Computed values

formula & symmetry & case & theory & remark & result & experimental value \\
\hline
tantalum disulphide & - & 2D form & revPBE & doubtful & average DOS within approximately ±0.2 eV of the Fermi level 0.520 states/eV per atom & - \\
fluorite-type CoSi2 & Fm-3m & at 12 GPa & PBE & - & average DOS within approximately ±0.2 eV of the Fermi level 0.326 states/eV per atom; mean Fermi velocity ⟨v$_F$⟩ 7.748 10⁵ m/s; free-carrier plasma energy averaged over all directions 6.592 eV; (ρλ)_avg over directions 9.033 10⁻¹⁶ Ω m² & CoSi2 (Fm-3m) at ambient pressure: plasma energy = 5.8 eV (optical) \\
AlSb & - & sheet & LDA+SOC & - & average DOS within approximately ±0.2 eV of the Fermi level 0.491 states/eV per atom & - \\
Fe6GaSn & P-6m2 & - & PBEsol & - & average DOS within approximately ±0.2 eV of the Fermi level 0.596 states/eV per atom; near-E$_F$ spin polarization -26.12 %; highest spin moment of any atom 2.244 Bohr magnetons & - \\